Calculated properties

PET-OMAD-S (machine-learned potential) run on Pb3Sn2Se2Te3 (space group C2/m) finished: bulk modulus = 44 GPa
r2SCAN run on Sr3CaO4 (space group Pm-3m) finished: bulk modulus = 98 GPa
rigid-ion Morse (force field) run on BaSrZrTiO6 (space group F-43m) finished: bulk modulus = 171 GPa
PET-OMAD-S (machine-learned potential) run on SnGePb5Si (space group P222) finished: bulk modulus = 37 GPa
rVV10 run on Y2Ga2ICl7 (space group P1) finished: bulk modulus = 13 GPa
MACE-MPA-0 (machine-learned potential) run on RuCo7Ni4 (space group P3m1) finished: bulk modulus = 208 GPa
PET-OMat-S (machine-learned potential) run on Sc2SbBi (space group Pbcm) finished: bulk modulus = 62 GPa
EAM (force field) run on TiTaMoCo (space group F-43m) finished: bulk modulus = 162 GPa